{"formula": "α-cristobalite SiO2(101) with 4.9 single silanols per nm²", "case": "band of the Si-O stretch of OH bonded to Al and Si (one mode per cell) at the reacting site after the step O-SiMe3* + AlMe2(OiPr) → O-AlMe(OiPr)* + SiMe4 (earlier: SiMe3(NMe2) binds at O-H and loses NMe2 as HNMe2), 1.6 nm² cell", "xc": "GGA-PBEsol", "remark": "not checked against measurements; the product may have lower forms; less sure, as it couples to atoms that were held", "infrared intensity (per cell, field normal to the surface) [km/mol]": 38}
{"formula": "additional H atom in a-W4N", "case": "in one cell, at the most stable site, with nearby atoms W 1.89, W 1.90, W 1.94 Å away, without zero-point energy", "xc": "r²SCAN", "remark": "not checked against measurements; a learned potential made the glass", "solution energy at the most stable site (per atom, from H2 gas) [eV]": -0.16}
{"formula": "wurtzite AlN", "sg": "P63mc", "case": "Ga on Al's site next to interstitial N, charge +2, spin 1/2, about C1 symmetry, nucleus: Ga with 3 N at 1.86 to 1.87 Å, part of the defect, 2.44 Å from the atom with the most spin", "xc": "HSE", "quadrupole coupling eQVzz/h of ⁶⁹Ga [MHz]": 108, "field-gradient asymmetry η": 0.07, "net spin on the atom (in its Voronoi cell) [electrons]": -0.001, "net p spin on the atom (in its PAW sphere) [electrons]": -0.001}
{"formula": "solid Re(C7H11)(CO)3 (C7H11 has SMILES C=C(C)[CH-]C(=C)C)", "case": "molecular crystal, space group P21/m, 2 formula units per primitive cell, hypothetical packing copied from the Mn analogue", "xc": "PBE0-D4//rev-vdW-DF2", "remark": "the same calculation in rev-vdW-DF2 missed its lab check on differences between like compounds; melting and decomposition are ignored; this method overstates metal-organics' vapor pressures, on average over tenfold", "log10 of the vapor pressure in Pa (25 °C)": 1.3, "log10 of the vapor pressure in Pa (75 °C)": 3.3, "log10 of the vapor pressure in Pa (125 °C)": 4.9, "sublimation temperature at a vapor pressure of 1 Torr [K]": 317}
{"formula": "GaAs", "sg": "F-43m", "case": "ordered alloy with Se on 1 of 8 As sites, neutral Ga8As7Se cell of symmetry F-43m, in tension along [111], other stresses relaxed", "xc": "RPBE", "true tensile stress (at 12.1% tensile strain) [GPa]": 7.20, "true tensile stress (at 12.5% tensile strain) [GPa]": 7.21, "true tensile stress (at 13.1% tensile strain) [GPa]": 7.05, "true tensile stress (at 13.8% tensile strain) [GPa]": 6.87, "true tensile stress (at 15% tensile strain) [GPa]": 6.90}
{"formula": "Nb4N3", "sg": "#139", "case": "Mo diffusing by the vacancy mechanism, on Nb's site, paired with a vacancy of Nb", "xc": "PBEsol on r2SCAN geometries", "remark": "not checked against measurements", "solute-vacancy binding energy (positive if they attract) [eV]": -0.01}
{"formula": "hydrogenated amorphous silicon carbonitride (SiCN:H) with 21% H (modelled as Si46N32C26H28)", "case": "reaction Si-N + H2 → Si-H + H-N of one molecule with one Si-N bond, at one 1.94 Å bond picked for a low transition state, with the attacked Si bonded to 2 N and 2 C, and the leaving N to 3 Si at angles of 103° and 144° to the bond", "xc": "r2SCAN+rVV10", "remark": "barely checked against measurements; the glass is a bond-switching model; this glass's gap and easiest reactions may be those of defects; probably about 0.2 eV too low, to judge by coupled cluster on molecules", "transition-state energy (relative to the free gas and the empty glass) [eV]": 1.16, "activation barrier (from the molecule's lowest state beside the bond) [eV]": 0.75}
{"formula": "borosilicate glass with an atomic ratio B:Si = 4:15 (modeled as Si30B8O72)", "case": "one N2 molecule", "xc": "transition-state theory on PBE0-D3(BJ) on r2SCAN+rVV10 geometries", "remark": "not checked against measurements; the glass is a bond-switching model; uncertain by an order of magnitude or more; a real film may be far more permeable", "log10 of the permeability in mol/(m s Pa) (dilute gas, 200 °C, median over 5 cells)": -23.9, "log10 of the permeability in mol/(m s Pa) (dilute gas, 400 °C, median over 5 cells)": -21.1, "log10 of the permeability in mol/(m s Pa) (dilute gas, 900 °C, median over 5 cells)": -18.1}
{"formula": "bare tetragonal SrTiO3(001), SrO-ended", "case": "ordered monolayer of the carboxylic acid C9H18O2 (R-COOH → RCOO* + H*, R = octyl, H* on a surface anion)", "xc": "r2SCAN+rVV10 on rev-vdW-DF2 geometries", "remark": "this kind of calculation missed its lab check", "packing density with the lowest energy per molecule (out of 3.3 and 4.95) [molecules/nm²]": 3.30}
{"formula": "gaseous SiCl2(NHtBu)", "case": "name: (tert-butylamido)dichlorosilicon", "xc": "binary-encounter-Bethe (BEB) theory on G0W0 levels//ωB97X-D3(BJ)", "remark": "not checked against measurements", "total electron-impact ionization cross section at 10 eV [Å²]": 0.220, "total electron-impact ionization cross section at 12 eV [Å²]": 0.740, "total electron-impact ionization cross section at 15 eV [Å²]": 3.23, "total electron-impact ionization cross section at 20 eV [Å²]": 8.78, "total electron-impact ionization cross section at 30 eV [Å²]": 16.6, "total electron-impact ionization cross section at 50 eV [Å²]": 22.7}
{"formula": "polar orthorhombic (Pca21) ZrO2 with Zn on 3.12% of the cation sites and compensating vacancies on 1.56% of the O sites", "case": "clamped to the polar phase's (001) plane at 0% biaxial strain, in its own lowest orientation, one quasi-random Zr31ZnO63 cell", "xc": "r2SCAN+rVV10", "remark": "not checked against measurements", "calculated band gap (counting any defect levels) [eV]": 3.86}
{"formula": "the aqueous oxidation of the Si-H bond of SiH(OH)2-H by peracetic acid", "case": "3 further explicit waters, etchant at 1 mol/L, multistep oxidation", "xc": "ωB97M-V/C-PCM//B3LYP-D4", "remark": "this method missed its lab check", "Gibbs energy barrier at 25 °C (largest rise from the reactants or any minimum reached first) [kJ/mol]": 106.3, "log10 of the Eyring rate per bond in s⁻¹ (25 °C, 1 mol/L of etchant)": -5.8}
{"formula": "baddeleyite (ZrO2)", "case": "substitutional As on the O site (As_{O}), on the O site with 3 Zr neighbours at a mean 2.09 Å, net spin 0 μB at charge +7 and 1 μB at charge +6", "xc": "DD-r2SCAN", "remark": "it has rearranged away from the named sites; one charge is never the lowest (negative U); an unsure charge correction", "mass-weighted displacement ΔQ between the charge states (+7/+6) [amu^½ Å]": 5.80, "largest displacement of an atom between the charge states (+7/+6) [Å]": 0.62}
{"formula": "NiCl2(10-14) with one added NiCl2 unit", "case": "reaction Ni* + 2 Cl* + 2 H(Me2amd)(g) → Ni(Me2amd)2(g) + 2 HCl(g) (Me2amd = N,N'-dimethylacetamidinate) at the added Ni atom (originally bonded to 4 Cl), 1.44 nm² cell", "xc": "ωB97M-V//r2SCAN+rVV10", "remark": "r2SCAN+rVV10 missed its lab check on which materials etch", "overall reaction energy per atom removed [eV]": 2.00}
{"formula": "ZrSe2-supported ZrSSe layer (Se-Zr-S bottom to top) under the AbC AbC → AbC BcA sliding transition", "case": "sites lettered from the bottom, anions in capitals, strained to a common lattice", "xc": "r2SCAN+rVV10", "remark": "not checked against measurements", "lattice constant [Å]": 3.761, "biaxial strain of the ZrSe2 layer [%]": -0.80, "biaxial strain of the ZrSSe (Se-Zr-S from the bottom) layer [%]": 0.75, "magnitude of the electrostatic potential step across a lone ZrSSe layer on this lattice [V]": 0.086, "change in the electrostatic potential step (vacuum above minus below) [mV]": -0.3, "switchable 2D polarization (half the magnitude of the change in the vertical dipole per area) [pC/m]": 0.001}
{"formula": "H-terminated Si(110) (one H per surface Si atom)", "case": "etch step H(g) → H (on the site's neighbour Si), with the surface's Si-Si parted (the first reaction of H• near the Si-Si chain bond of (*Si)(*SiH)2SiH), 1.25 nm² cell", "xc": "HSE06-D3(BJ)//r2SCAN+rVV10", "remark": "not checked against measurements", "reaction energy (from the separated reactants to the product) [eV]": -0.87}
{"formula": "Al", "sg": "#225", "case": "Co_Al-O_i pair, 108-site supercell, 3.37 Å apart, sharing 2 host neighbours, O beside 4 Al", "xc": "PBEsol on rescaled r2SCAN geometries", "remark": "not checked against measurements; too high if the lone guest has a lower state with a moment; may not be converged with the k-mesh", "binding energy (positive if they attract) [eV]": 0.027}
{"formula": "the gas-phase ion-pair formation e⁻ + Cr(CO)4(PH3) → Cr(CO)4⁻ + PH3⁺ + e⁻", "xc": "r2SCAN-D4//ωB97X-D3(BJ)", "remark": "not checked against measurements", "thermochemical threshold energy at 0 K [eV]": 9.10}
{"formula": "decomposition of surface-bound SiBr2Cl2 to surface-bound SiBr2Cl and Cl on Si-terminated ZrSi2(021) (c < a < b)", "xc": "RPBE//rev-vdW-DF2", "remark": "DFT didn't follow the whole path", "energy of the transition state relative to the gas-phase reactant [eV]": 0.86}
{"formula": "gaseous C6F12O", "case": "name: perfluoro(2-methyl-3-pentanone)", "xc": "binary-encounter-Bethe (BEB) theory on G0W0 levels//ωB97X-D3(BJ)", "remark": "not checked against measurements", "total electron-impact ionization cross section at 12 eV [Å²]": 0.00108, "total electron-impact ionization cross section at 15 eV [Å²]": 0.193, "total electron-impact ionization cross section at 20 eV [Å²]": 2.23, "total electron-impact ionization cross section at 30 eV [Å²]": 8.96, "total electron-impact ionization cross section at 50 eV [Å²]": 17.3, "total electron-impact ionization cross section at 70 eV [Å²]": 21.1}
{"formula": "HfO2/SiO2/Si0.75Ge0.25(001) (channel strained to Si)", "case": "added Br atom (bonded to 1 Si at 2.25 Å; 0.5 Å into the amorphous SiO2 from the Si0.75Ge0.25/SiO2 interface at the channel's upper face) at a Si dangling bond (backed by one Ge, one O and one Si) with added Br (charge 0; 0.2 Å into the Si0.75Ge0.25 from the Si0.75Ge0.25/SiO2 interface at the channel's upper face) in a stack", "xc": "HSE", "remark": "one small model of the interface; the alloy is an ordered stand-in", "intrinsic-atomic-orbital (IAO) charge of Br (ground state) [e]": -0.20}
{"formula": "alpha-Al2O3", "case": "substitutional N on the O site complexed with substitutional F on the O site (N_{O}–F_{O}), charge +1, spin 1/2, about C1 symmetry, nucleus: Al with 5 O at 1.87 to 1.99 Å and 1 N at 1.93 Å, 1.93 Å from the atom with the most spin", "xc": "HSE", "quadrupole coupling eQVzz/h of ²⁷Al [MHz]": -3.49, "field-gradient asymmetry η": 0.70, "net spin on the atom (in its Voronoi cell) [electrons]": 0.005, "net s spin on the atom (in its PAW sphere) [electrons]": -0.002, "net p spin on the atom (in its PAW sphere) [electrons]": -0.001, "net d spin on the atom (in its PAW sphere) [electrons]": 0.002}
{"formula": "Si vacancy near the SiO2/4H-SiC(1-100) interface", "case": "1.9 Å into the 4H-SiC from interface 1, at a site bonded to 4 C", "xc": "HSE", "remark": "one site in one model; the defect moves or rebonds away from this site; its rebonding leaves an atom further out short of a bond; this method missed its lab check", "vertical level above valence band of 4H-SiC (charge +2 to +1) [eV]": 1.50, "relaxation energy after the vertical transition (charge +2 to +1) [eV]": 0.41, "vertical level above valence band of 4H-SiC (charge +1 to +2) [eV]": 0.64, "relaxation energy after the vertical transition (charge +1 to +2) [eV]": 0.45, "mass-weighted displacement ΔQ between the charge states (+2/+1) [amu^½ Å]": 1.0}
{"formula": "amorphous In-Zn oxide (In:Zn = 1:5)", "case": "O atom (bonded to 1 In and 3 Zn; 2.94 Å from the defect) at interstitial H (charge -1; as H on metal; nearest metals Zn at 1.7 Å, In at 1.9 Å, Zn at 2.7 Å, Zn at 2.8 Å and Zn at 3.0 Å)", "xc": "r²SCAN", "remark": "not checked against measurements; a learned potential made the glass; usually not the lowest form at this charge; includes a lasting rearrangement of the glass; without the cell's charged background, about 0.2 eV higher per unit of positive charge; with the core hole its sign may differ", "initial-state O 1s binding-energy shift (relative to its element's mean in the defect-free film) [eV]": 0.13, "initial-state O 1s binding-energy shift (relative to the same atom without the defect) [eV]": 0.12}
{"formula": "hafnon (HfSiO4)", "case": "substitutional B on the Si site (B_{Si}), net spin 1 μB at charge 0 and 0 μB at charge -1", "xc": "DD-r2SCAN", "remark": "the carrier changes its orbital on the way; such barriers missed their lab check, and real ones can be far lower", "Marcus capture barrier (hole capture at charge -1) [eV]": 0.02}
{"formula": "amorphous gallium zinc oxide with an atomic Ga:Zn ratio of 1:2", "case": "Ga atom (bonded to 4 O; 3.89 Å from the defect) at an O vacancy (charge +2; the missing O was bonded to 1 Ga and 3 Zn; nearest metals Zn at 2.3 Å, Zn at 2.8 Å, Zn at 3.3 Å, Zn at 3.3 Å and Zn at 3.6 Å)", "xc": "HSE06 on r2SCAN geometries", "remark": "such values missed their lab check; a learned potential made the glass; includes a lasting rearrangement of the glass", "quadrupole coupling C_Q of ⁷¹Ga [MHz]": 18.6}
{"formula": "Ge–Ge bond-breaking reaction of NH4⁺/HF2⁻ with GeH2(OH)-GeH3, a cluster model for germanium, in water", "case": "3 further explicit waters, etchant at 1 mol/L, its parts already together, direct path with no adduct", "xc": "r2SCAN-D4/SMD//B3LYP-D4", "remark": "this method missed its lab check", "Gibbs energy of the reactant complex relative to the separated reactants (25 °C) [kJ/mol]": 22.9, "Gibbs energy of the first transition state relative to the separated reactants (Ge-F forms, Ge-Ge breaks and 2 H transfers, 25 °C) [kJ/mol]": 127.2, "Gibbs energy of the intermediate relative to the separated reactants (with the bond broken and a new group on the center, 25 °C) [kJ/mol]": 116.0, "Gibbs energy of the second transition state relative to the separated reactants (H transfer, 25 °C) [kJ/mol]": 109.5, "Gibbs energy of the product complex relative to the separated reactants (25 °C) [kJ/mol]": 1.1}
{"formula": "acid hydrolysis of the Si–H bond in SiH3-H by aqueous H3O⁺", "case": "3 further explicit waters, etchant at 1 mol/L, direct path with no adduct", "xc": "ωB97M-V/SMD//B3LYP-D4", "remark": "this method missed its lab check; probably too high, as the hydronium must stay beside the bond", "gas-phase electronic part of the Gibbs energy barrier at 25 °C [kJ/mol]": 67.7, "continuum solvation part of the Gibbs energy barrier at 25 °C [kJ/mol]": 8.2, "zero-point part of the Gibbs energy barrier at 25 °C [kJ/mol]": 8.2, "thermal enthalpy part of the Gibbs energy barrier at 25 °C [kJ/mol]": -5.7, "entropic (-TΔS) part of the Gibbs energy barrier at 25 °C [kJ/mol]": 52.4}
{"formula": "In-Ga-Zn oxide (amorphous, 10:1:1 metal atomic ratio)", "case": "O atom (bonded to 3 In; 3.41 Å from the defect) at an O vacancy with one H 2.1 Å away (charge -1; as H on metal; the missing O was bonded to 3 In and 1 Zn; the metals nearest to the vacant site are In at 1.6 Å, In at 1.8 Å, Zn at 2.4 Å, In at 2.8 Å and In at 3.5 Å)", "xc": "HSE06 on r2SCAN geometries", "remark": "such values missed their lab check; a learned potential made the glass; it may ionize in a larger cell; metals trap two of the electrons, and in HSE06 such forms are almost never as stable as charge +1; the sign means little, as η is near 1", "quadrupole coupling C_Q of ¹⁷O [MHz]": 6.17}
{"formula": "rearranged amorphous Si3N4 with NH2 and NH groups", "case": "one impact of a neutral 50 eV Ar atom, incident at 55° from the normal, on a line that passes 1.34 Å from H 2.4 Å below the top and 1.36 Å from N 3.0 Å below the top, slab at 0 K, depths below the host's highest atom, negative above it", "xc": "r2SCAN molecular dynamics", "remark": "one trajectory, not a mean; a learned potential made the glass", "depth of the projectile (at 26.6 fs) [Å]": 1.47, "depth of the projectile (at 31.4 fs) [Å]": 1.68, "depth of the projectile (at 43.6 fs) [Å]": 1.95, "depth of the projectile (at 48.8 fs) [Å]": 1.90, "depth of the projectile (at 83.6 fs) [Å]": 1.07, "depth of the projectile (at 117.3 fs) [Å]": -0.04}
{"formula": "bare Co(0001)", "case": "band of the antisymmetric Mo-F stretch of F bonded to Co and Mo (one mode per cell) at the reacting site after the step MoF6 → MoF5* + F*, 0.8 nm² cell", "xc": "r2SCAN+rVV10", "remark": "the product may have lower forms", "mean length of the stretching bonds [Å]": 1.940, "Cartesian force constant between the bond's two atoms (along the bond) [eV/Å²]": 14.6}
{"formula": "cubic diamond (C)", "case": "substitutional Tc (Tc_{C}), charge +1, spin 1, about Td symmetry, nucleus: C with 4 C at 1.52 to 1.55 Å, 3.93 Å from the atom with the most spin, mean of 12 alike", "xc": "HSE", "isotropic ¹³C hyperfine coupling a [MHz]": 1.10, "axial ¹³C hyperfine coupling b (A∥ = a + 2b) [MHz]": 0.45, "net spin on the atom (in its Voronoi cell) [electrons]": 0.003, "net p spin on the atom (in its PAW sphere) [electrons]": 0.002}